{"compound": "amorphous InGaZnO4 cooled from the melt at 270 K/ps", "system": "Ga atom (bonded to 5 O; 3.49 Å from the defect) at interstitial H (charge -1; as H on metal; nearest metals Ga at 1.6 Å, Zn at 3.0 Å, In at 3.0 Å, Zn at 3.1 Å and Ga at 3.2 Å)", "method": "r2SCAN", "remark": "not checked against measurements; a learned potential made the glass; usually not the lowest form at this charge; includes a lasting rearrangement of the glass; without the cell's charged background, about 0.2 eV higher per unit of positive charge; with the core hole its sign may differ", "initial-state Ga 1s core-level shift (CLS) from the mean Ga binding energy in the defect-free film [eV]": -0.17, "initial-state chemical shift of the Ga 1s XPS binding energy from the same atom's defect-free value [eV]": 0.00}